With r²SCAN, we obtain for AgAuS₃ [P2₁/c, #14] a zz component of the Ag electric-field-gradient tensor in its principal axis system of -12.3 ×10²¹ V/m² and an EFG asymmetry parameter η at the Ag site of 0.98.